compound  space group  system  functional  remark  result
wet-etch step in which H₃PO₄ in water breaks the In-Sb bond of the InSb cluster model InCl₂(H₂O)-SbH₂  -  with 3 extra explicit water molecules and 1 M etchant, route where the new group first attaches to the metal  r²SCAN-D4/SMD//B3LYP-D4  this method missed its lab check; includes the metal's uptake of water; the metal may hold too few waters  Gibbs energy of the reactant complex relative to the separated reactants (25 °C) 11.6 kJ/mol; Gibbs energy of the first transition state relative to the separated reactants (In-O forms, 25 °C) 16.1 kJ/mol; Gibbs energy of the first intermediate relative to the separated reactants (with the bond whole and a new group other than water on the metal, 25 °C) -15.1 kJ/mol; Gibbs energy of the second transition state relative to the separated reactants (2 H transfers, 25 °C) 83.9 kJ/mol; Gibbs energy of the second intermediate relative to the separated reactants (with the bond whole and a new group other than water on the metal, 25 °C) 32.3 kJ/mol; Gibbs energy of the third transition state relative to the separated reactants (In-Sb breaks, 25 °C) 44.4 kJ/mol
TiN  Fm-3m, #225  F trapped at a vacancy of Ti  RPBE on rescaled r²SCAN geometries  not checked against measurements  log10 of the vacancies per host atom needed to trap half of the F (100 °C) -25.8; log10 of the vacancies per host atom needed to trap half of the F (400 °C) -14.9; log10 of the vacancies per host atom needed to trap half of the F (800 °C) -9.8